Simulation summary

Within r²SCAN, PbSnTe2 (space group R3m) is found to have a calculated Eg of 0.59 eV. Within HSE06, CoPt (space group Pmma) (remark: not the ground state) is found to have a calculated Eg of 0.00 eV. In the lab, CoPt (P4/mmm) shows a band gap of 0 eV (metallic, no gap). Within r2SCAN+rVV10, W2GeP (space group P4mm) is found to have a calculated Eg of 0.00 eV. Within evGW0@r2SCAN, Cs2SnHgBr6 (space group R-3) (+3.6% isotropic strain within the (0001) plane) is found to have a calculated Eg of 1.35 eV. Si6Ge5C (space group P31m) was studied in GFN1-xTB (tight binding), where its calculated Eg equals 0.43 eV. Within HSE06, SrAlF6 (space group Fm-3m) (+3.6% isotropic strain within the (001) plane) is found to have a calculated Eg of 0.00 eV. Within HSE06, BeZn3S4 (space group P-43m) is found to have a calculated Eg of 4.04 eV. Fe2Pd2Al (space group R-3m) was studied in PBEsol+SOC, where its calculated Eg equals 0.00 eV. TiTaMo2O6 (space group R3) was studied in LDA, where its calculated Eg equals 0.00 eV. Ba2ZnTe2F2 (space group P-4m2) (+3.38% shear deformation between [001] and [100]) was studied in HISS, where its calculated Eg equals 2.70 eV. Within HSE06, MgAs2O6 (space group P-31m) (-2.4% uniaxial strain along [11-20]) is found to have a calculated Eg of 5.64 eV. Rb5InC2O6F2 (space group Pm) was studied in HSE06, where its calculated Eg equals 4.38 eV. Ti3Ru3IrRh2Al3 (space group Imm2) was studied in GW (G0W0@HSE06), where its calculated Eg equals 0.60 eV. ZrHf3N4 (space group I4/mmm) (cell parameters taken from ZrTi3N4) was studied in SG4, where its calculated Eg equals 0.00 eV. Within RS-DDH, SnS (space group Pnma) (+2.4% uniaxial strain along [001], other dimensions held) is found to have a calculated Eg of 0.94 eV. Experimentally, unstrained SnS (orthorhombic, Pnma) has a band gap of 1.08 eV. AgAlSnTe2S2 (space group C2) was studied in BEEF-vdW, where its calculated Eg equals 0.93 eV.